Calculated properties

ZnIn2SeS3 in P1 by r2SCAN+rVV10 -> phonon contribution to the Helmholtz free energy (T = 50 K) 34 meV per atom, phonon contribution to the Helmholtz free energy (T = 100 K) 29 meV per atom, phonon contribution to the Helmholtz free energy (T = 200 K) 10 meV per atom, phonon contribution to the Helmholtz free energy (T = 298 K) -20 meV per atom, phonon contribution to the Helmholtz free energy (T = 600 K) -154 meV per atom, phonon contribution to the Helmholtz free energy (T = 1000 K) -390 meV per atom
LiLa4CuO8 in Cmmm by r²SCAN -> phonon contribution to the Helmholtz free energy (T = 50 K) 54 meV per atom, phonon contribution to the Helmholtz free energy (T = 100 K) 51 meV per atom, phonon contribution to the Helmholtz free energy (T = 200 K) 39 meV per atom, phonon contribution to the Helmholtz free energy (T = 298 K) 18 meV per atom, phonon contribution to the Helmholtz free energy (T = 600 K) -84 meV per atom, phonon contribution to the Helmholtz free energy (T = 1000 K) -277 meV per atom
SnAu₂Cs₂S₄ in Fddd by r2SCAN+rVV10 -> phonon contribution to the Helmholtz free energy (T = 50 K) 26 meV per atom, phonon contribution to the Helmholtz free energy (T = 100 K) 18 meV per atom, phonon contribution to the Helmholtz free energy (T = 200 K) -10 meV per atom, phonon contribution to the Helmholtz free energy (T = 298 K) -48 meV per atom, phonon contribution to the Helmholtz free energy (T = 600 K) -210 meV per atom, phonon contribution to the Helmholtz free energy (T = 1000 K) -483 meV per atom
Zn₂Si₂As₃P in C2 by r²SCAN -> phonon contribution to the Helmholtz free energy (T = 50 K) 43 meV per atom, phonon contribution to the Helmholtz free energy (T = 100 K) 40 meV per atom, phonon contribution to the Helmholtz free energy (T = 200 K) 25 meV per atom, phonon contribution to the Helmholtz free energy (T = 298 K) 1 meV per atom, phonon contribution to the Helmholtz free energy (T = 600 K) -114 meV per atom, phonon contribution to the Helmholtz free energy (T = 1000 K) -324 meV per atom
InBiCa₂O₆ in P2₁/c by r²SCAN -> phonon contribution to the Helmholtz free energy (T = 50 K) 57 meV per atom, phonon contribution to the Helmholtz free energy (T = 100 K) 55 meV per atom, phonon contribution to the Helmholtz free energy (T = 200 K) 44 meV per atom, phonon contribution to the Helmholtz free energy (T = 298 K) 25 meV per atom, phonon contribution to the Helmholtz free energy (T = 600 K) -70 meV per atom, phonon contribution to the Helmholtz free energy (T = 1000 K) -254 meV per atom
CuHfGe in I4/mmm by r²SCAN -> phonon contribution to the Helmholtz free energy (T = 50 K) 29 meV per atom, phonon contribution to the Helmholtz free energy (T = 100 K) 25 meV per atom, phonon contribution to the Helmholtz free energy (T = 200 K) 6 meV per atom, phonon contribution to the Helmholtz free energy (T = 298 K) -24 meV per atom, phonon contribution to the Helmholtz free energy (T = 600 K) -160 meV per atom, phonon contribution to the Helmholtz free energy (T = 1000 K) -400 meV per atom
Ca₂SrTe₃ in Immm by r2SCAN+rVV10 -> phonon contribution to the Helmholtz free energy (T = 50 K) 21 meV per atom, phonon contribution to the Helmholtz free energy (T = 100 K) 14 meV per atom, phonon contribution to the Helmholtz free energy (T = 200 K) -12 meV per atom, phonon contribution to the Helmholtz free energy (T = 298 K) -50 meV per atom, phonon contribution to the Helmholtz free energy (T = 600 K) -211 meV per atom, phonon contribution to the Helmholtz free energy (T = 1000 K) -485 meV per atom
CrNaF₆ in Pnma by r2SCAN+U -> phonon contribution to the Helmholtz free energy (T = 50 K) 56 meV per atom, phonon contribution to the Helmholtz free energy (T = 100 K) 53 meV per atom, phonon contribution to the Helmholtz free energy (T = 200 K) 38 meV per atom, phonon contribution to the Helmholtz free energy (T = 298 K) 16 meV per atom, phonon contribution to the Helmholtz free energy (T = 600 K) -91 meV per atom, phonon contribution to the Helmholtz free energy (T = 1000 K) -290 meV per atom